Calculated properties

When the (10-11) surface of BaGe3 (space group P6_3/mmc) (3.8 Å thick) is calculated with PBEsol, the ionization potential (IP) is 3.70 eV.
When substitutional Ti on the Nb site in hexagonal niobium diboride (biaxial ε∥ = +1.2% on (0001), doping level 1/8) is calculated with rev-vdW-DF2, the D(E) averaged from about 0.4 eV below to about 0.4 eV above EF is 0.310 states/eV per atom.
When Hf6ZrC7 (space group R-3m) is calculated with PET-MAD-S 1.6 (machine-learned potential), the E_form is -1.11 eV per atom.
We ran BLYP on substitutional C on the P site (next to 4 Ga) in Ga3AlP4 (space group P-4m2) (1 of 16 replaced) (remark: doubtful: it includes the strain energy of another functional's geometry) and found that its ΔE_sub is 2.81 eV.
We ran PBE on a two-dimensional structure of Hf3TaTeSe7 (remark: doubtful) and found that its D(E) averaged from about 0.4 eV below to about 0.4 eV above EF is 0.321 states/eV per atom.
We ran r²SCAN on a neutral Se vacancy defect in shandite-type Rh3Pb2Se2 (28-atom cell, μi = μi(pure element)) and found that its energy of formation is 2.63 eV.
We ran SCAN on LaPt5 (space group P6/mmm) and found that its D(E) averaged from about 0.4 eV below to about 0.4 eV above EF is 0.627 states/eV per atom.
When a (001) slab of niobium carbide (~11 Å thick, outermost Nb replaced by Ta) is calculated with MS2, the WF is 3.69 eV.
When WSeTe (space group P6_3mc) is calculated with rVV10, the E_form is -0.19 eV per atom.
We ran PET-OMat-S (machine-learned potential) on a neutral P-on-Ga antisite (next to 1 As and 3 P) in In2Ga3P2As3 (space group Cm) (30-atom cell, μi = μi(pure element)) and found that its energy of formation is 2.29 eV.
When substitutional Ga on the Bi site (site 2 of 2) in a sheet of ScBi2SbTe6 (1 of 4 replaced) is calculated with HSEsol (remark: doubtful), the E_vac − E_CBM is 4.26 eV.
We ran PBE on substitutional Hf on the La site in CsCl-type LaHg (1 of 16 replaced) and found that its a-axis lattice constant is 3.888 Å, its average distance from the impurity site to the 8 nearest atoms is 3.126 Å and its change in cell volume per atom is -1.953 %.
We ran SevenNet-l3i5 (machine-learned potential) on Cs2CdCl2F2 (space group I4/mmm) and found that its second-order elastic constant C11 is 32.29 GPa, its second-order elastic constant C12 is 4.97 GPa, its second-order elastic constant C13 is 14.63 GPa, its second-order elastic constant C33 is 46.88 GPa, its second-order elastic constant C44 is -1.84 GPa and its highest Γ-point phonon frequency of the simulation cell is 336.6 1/cm.
We ran PBEsol on the (010) surface of In3GaAlP5 (space group Imm2) (8.1 Å thick) and found that its ⟨dNN⟩ is 2.420 Å, its distance between the top and bottom atomic planes of the slab is 6.628 Å and its shortest interatomic contact is 2.331 Å.
When the (10-10) surface of BaTl2 (space group P63/mmc) (9.1 Å film) is calculated with LDA, the WF is 4.16 eV.
We ran PBE+D3(BJ) on a neutral Se vacancy defect (next to 3 W) in MoWSe4 (space group P-6m2) (24-atom simulation cell) and found that its average outward displacement of the defect's nearest neighbors is -0.078 Å and its maximum displacement of a host atom from its unrelaxed position is 0.097 Å.